| Formula | Case | Theory | Remark | Log10 of the rate constant of crossing the barrier in s⁻¹ (from the adsorbed state, 100 °C) | Log10 of the rate constant of crossing the barrier in s⁻¹ (from the adsorbed state, 200 °C) | Log10 of the rate constant of crossing the barrier in s⁻¹ (from the adsorbed state, 300 °C) | Log10 of the rate constant of crossing the barrier in s⁻¹ (from the adsorbed state, 400 °C) |
|---|---|---|---|---|---|---|---|
| α-cristobalite SiO2(101) surface with a single-silanol density of 4.9 nm⁻² | reaction O-BCl2* + H2O + H2O → O-BCl(OH)* + HCl + H2O (co-reactant's ligand exchange; following O-H* + BCl3 → O-BCl2* + HCl; the grafted B is bonded to one O of the surface), cell cross-section 1.63 nm² parallel to the surface | transition-state theory on RPBE//r2SCAN+rVV10 | r2SCAN+rVV10 missed its lab check on barriers; the products lie above the transition state | 10.6 | 11.1 | 11.4 | 11.7 |